DFT results

amorphous SiO2 with 4.1 OH per nm², reaction O-[C4H12NSi]* + Hf(NMe2)4 → O-Hf(NMe2)3* + [C4H12NSi]NMe2 (Hf(NMe2)4 = tetrakis(dimethylamido)hafnium) at a full inhibitor layer of bis(dimethylamino)dimethylsilane (bound by SiMe2(NMe2)2 + H* → SiC4H12N* + C2H7N; 2.1 per nm²), less one molecule per cell,, 1.45 nm² cell, gas at 10 Pa
functional: transition-state theory on r2SCAN+rVV10
remark: not checked against measurements; one patch of a glass that a learned potential made; the reference layer relaxed to a lower form; the slab has a lower form; with estimated vibrations
log10 of the net rate per site in s⁻¹, ignoring competing reactions (150 °C): -15.0
log10 of the net rate per site in s⁻¹, ignoring competing reactions (250 °C): -13.2
log10 of the net rate per site in s⁻¹, ignoring competing reactions (350 °C): -11.9

non-crystalline Si3N4 with 4.3 surface NH2 and 4.3 surface NH per square nanometer, reaction Ru(tmm)(CO)3 → Ru(tmm)(CO)2* + CO (Ru(tmm)(CO)3 = tricarbonyl(trimethylenemethane)ruthenium) at a full inhibitor layer of HCOOH (bound by HCOOH + NH2* → CHO2* + NH3; 4.3 per nm²), 10 Pa gas pressure, 1.16 nm² cell
functional: transition-state theory on r2SCAN+rVV10
remark: not checked against measurements; an unconfirmed saddle; its edge-sharing tetrahedra may be unusually reactive; one patch of a glass that a learned potential made; the slab has a lower form; with estimated vibrations
log10 of the net rate per site in s⁻¹, ignoring competing reactions (150 °C): -14.7
log10 of the net rate per site in s⁻¹, ignoring competing reactions (250 °C): -12.0
log10 of the net rate per site in s⁻¹, ignoring competing reactions (350 °C): -10.1